First-principles data

formula; system; functional; remark; result
alpha-Si₃N₄; N-site H, on the 2a site with 3 Si neighbours at a mean 1.73 Å; r2SCAN with HSE06 band edges; "a charge may not be stable; an unsure finite-size correction; the carriers may be the host's own; the host's gap may be too narrow"; "transition level above valence band (-2/-4) 5.90 eV; transition level below conduction band (-2/-4) 0.23 eV"
the gas-phase reaction GeH3(CF3) → GeH2 + CHF3; -; transition-state theory on PBE0-D3(BJ); not checked against measurements; "log10 of the high-pressure rate constant in s⁻¹ (200 °C) -13.4; log10 of the high-pressure rate constant in s⁻¹ (300 °C) -8.7; log10 of the high-pressure rate constant in s⁻¹ (400 °C) -5.3"
pristine anatase TiO₂(101); ordered monolayer of the phosphonic acid C18H39O3P (R-PO(OH)2 → RPO3H* + H*, R = octadecyl, H* on a surface anion), 5.17 molecules per nm², 2 per cell; r2SCAN+rVV10 on rev-vdW-DF2 geometries; "not checked against measurements; protons moved, so the layer isn't quite the equation's product"; reaction energy per molecule (from the uncoated surface and the gas, negative if favourable) -3.57 eV
gaseous NiBr; name: nickel monobromide; B2GP-PLYP-D3(BJ)//ωB97X-D3(BJ); "not checked against measurements; the double hybrid and the other functionals disagree; a ground state's spin is unsure; an electronic state is unsure"; adiabatic electron affinity 0.62 eV
one Cr atom on free-standing monolayer 1T-HfSe2 with one Se vacancy in the upper face; where it lands from above, in a periodic sheet of 47 atoms; HSE06+rVV10 on r2SCAN+rVV10 geometries; -; "highest filled level relative to the vacuum (on the atom's side) -4.86 eV; lowest empty level relative to the vacuum (on the atom's side) -4.60 eV"
gaseous MoO3; 10 Pa in 100 Pa of N2; unimolecular rate theory on ωB97M-V//PBE0-D3(BJ); this method missed its lab check on main-group rates; "log10 of an upper bound on the total one-step unimolecular decomposition rate in s⁻¹ (100 °C) -63.5; log10 of an upper bound on the total one-step unimolecular decomposition rate in s⁻¹ (200 °C) -47.3; log10 of an upper bound on the total one-step unimolecular decomposition rate in s⁻¹ (300 °C) -36.9; log10 of an upper bound on the total one-step unimolecular decomposition rate in s⁻¹ (400 °C) -29.5"
surface reaction Al(Me-amd)Cl(ads) → AlCl(ads) + Me-amd(ads) on CoAl(110) with mixed Al/Co termination; Me-amd: N,N'-dimethylacetamidinate; harmonic transition-state theory on RPBE//rev-vdW-DF2; -; "log10 of the forward rate constant in s⁻¹ (200 °C) 2.8; log10 of the forward rate constant in s⁻¹ (300 °C) 4.1; log10 of the forward rate constant in s⁻¹ (400 °C) 5.0; log10 of the backward rate constant in s⁻¹ (300 °C, per site at unit coverages) 8.3"
gas-phase ion-pair formation e⁻ + [GaH3]2 → GaH3⁺ (as loosely held pieces) + GaH3⁻ + e⁻; -; CCSD(T)//ωB97X-D3(BJ); not checked against measurements; thermochemical threshold energy at 0 K 11.03 eV
dissociation of adsorbed BHI₂ into adsorbed BHI and I on Mo(321); -; harmonic transition-state theory on r2SCAN+rVV10//rev-vdW-DF2; "the same calculation in rev-vdW-DF2 missed its lab check on barriers; no saddle, as the path falls straight to the products; further bonds break past the saddle"; "log10 of the forward rate constant in s⁻¹ (200 °C) 12.8; log10 of the forward rate constant in s⁻¹ (300 °C) 12.7; log10 of the forward rate constant in s⁻¹ (400 °C) 12.7; log10 of the backward rate constant in s⁻¹ (300 °C, per site at unit coverages) -17.7; log10 of the reaction probability per collision from the gas (300 °C) 0.0"
clean Ru(0001) surface; "reaction Hf(NMe2)4 → Hf(NMe2)3* + NMe2* (Hf(NMe2)4 = tetrakis(dimethylamido)hafnium) at a full inhibitor layer of butanoic acid (bound by nPrCOOH → C4H7O2* + ½ H2; 6.3 per nm²), less one molecule per cell,, 1.57 nm² cell, gas at 10 Pa"; transition-state theory on r2SCAN+rVV10; "not checked against measurements; from a constrained structure, not a true saddle; the final products' energy is unknown; with estimated vibrations"; "log10 of the net rate per site in s⁻¹, ignoring competing reactions (150 °C) -52.2; log10 of the net rate per site in s⁻¹, ignoring competing reactions (250 °C) -43.5; log10 of the net rate per site in s⁻¹, ignoring competing reactions (350 °C) -37.6"
clean Cu(111) surface; "surface Cu atom (bonded to 9 Cu, and to O of the adsorbate; level with the adsorbate-free surface's top heavy atom; one of 2 alike) beside intact adsorbed W(CO)6, coverage 1.14 per nm²"; PBEsol ΔSCF on r2SCAN+rVV10 geometries; "its lab check passed, but had no case like this; at best metastable, as a reacted form is lower"; "core-level Cu 2p3/2 binding energy (from the Fermi level, calibrated to one measured line) 932.63 eV; core-level Cu 2p3/2 binding-energy shift (relative to the substrate's own line) -0.19 eV"
gas-phase ion-pair formation e⁻ + B(NMe3) → B⁻ + NMe3⁺ + e⁻; -; PBE0-D3(BJ)//ωB97X-D3(BJ); not checked against measurements; thermochemical threshold energy at 0 K 8.18 eV